First-principles data

Compound & Space group & Case & Method & Remark & E$_{surf}$ [J m-2] \\
\hline
MgCd3SSe3 & Cm & (010) surface, 4.2 Å film & PET-MAD-S 1.6 (machine-learned potential) & - & 0.35 \\
BeCdSe$_{2}$ (010) surface & Pmc2$_{1}$ & 7.0 Å film & SevenNet-l3i5 (machine-learned potential) & - & 0.33 \\
NiAgCu3 & R3m & (11-20) surface, 6.5 Å film & r2SCAN+rVV10 & doubtful: it includes the strain energy of another functional's geometry & 1.77 \\
Cd$_{2}$GeSe$_{4}$ (101) surface & I$\bar{4}$2m & 15.7 Å film & PBEsol & - & 0.27 \\